1. Ta4NbN5 (space group Amm2), -3% biaxial strain in the (001) plane, other dimensions held: DFT (PBEsol) mean distance to the nearest neighbour 2.163 Å, shortest distance from Nb to its first shell of neighbours 2.167 Å, longest distance from Nb to its first shell of neighbours 2.197 Å